Computed values

NaCu2VO4 (I-42m, tetragonal), (112) surface / r2SCAN+U+rVV10 / E_surf: 0.77 J/m^2
ScBN2 (I-42d, tetragonal), (110) surface / DFT (r2SCAN) / E_surf: 0.62 J/m^2
Co3Ga4 (P4/mmm, tetragonal), (110) surface / DFT (r2SCAN) / E_surf: 1.50 J/m^2
CrF3 (R-3c), (01-12) surface / r2SCAN+U / E_surf: 0.99 J/m^2
Cs2CaTe2 (Ibam, orthorhombic), (211) surface / DFT (r2SCAN) / E_surf: 0.23 J/m^2
LiBe4In4Al5Si6N20 (Pc, monoclinic), (110) surface / DFT (r2SCAN) (remark: may be polar) / E_surf: 2.12 J/m^2
Sr4Ca4Ti3Ge5O24 (P1), (011) surface / DFT (r2SCAN) / E_surf: 1.35 J/m^2
Sc2RhIr11Sn2B2 (P4/mmm, tetragonal), (001) surface / DFT (r2SCAN) / E_surf: 1.92 J/m^2
BNO4 (Pbcm), (010) surface / r2SCAN+rVV10 / E_surf: 0.11 J/m^2
MgGeBi2 (I-42d), (213) surface / r2SCAN+rVV10 / E_surf: 0.51 J/m^2
NiPd2CuAu4 (P4/mmm, tetragonal), (113) surface / DFT (PBEsol) / E_surf: 1.46 J/m^2
WRu3 (P-6m2, hexagonal), (0001) surface / DFT (r2SCAN) / E_surf: 2.43 J/m^2
Y2NF3 (P42/mcm, tetragonal), (110) surface / DFT (r2SCAN) / E_surf: 0.95 J/m^2
Pm3TlC (Pm-3m, cubic), (111) surface / r2SCAN+rVV10 (remark: perhaps lowered by a distortion) / E_surf: 1.32 J/m^2
Bi3RhZrIr3O14 (C2, monoclinic), (110) surface / DFT (r2SCAN) / E_surf: 1.12 J/m^2
MgBeTe2 (I-42d, tetragonal), (102) surface / r2SCAN+rVV10 / E_surf: 0.48 J/m^2
antiperovskite Fe3ZnN, (111) surface / DFT (r2SCAN) / E_surf: 1.78 J/m^2
BeMn8SiB10O24Te2 (P-4), (100) surface / r2SCAN+U (remark: may be polar) / E_surf: 1.01 J/m^2
U2ZnGa3 (P63/mmc, hexagonal), (11-20) surface / DFT (r2SCAN) / E_surf: 1.26 J/m^2
Al2W3N6 (Cm, monoclinic), (13-1) surface / DFT (r2SCAN) (remark: may be polar) / E_surf: 2.87 J/m^2
Pd2NiIn (Fm-3m, cubic), (111) surface, spin-unpolarized / DFT (PBEsol) / E_surf: 1.74 J/m^2
Ti2Mn3Al (P63/mmc), (11-22) surface / DFT (r2SCAN) / E_surf: 2.02 J/m^2
Sr2Th4H13 (Pmm2, orthorhombic), (001) surface / DFT (r2SCAN) / E_surf: 0.63 J/m^2
NaSrP (P4/nmm, tetragonal), (110) surface / DFT (r2SCAN) / E_surf: 0.60 J/m^2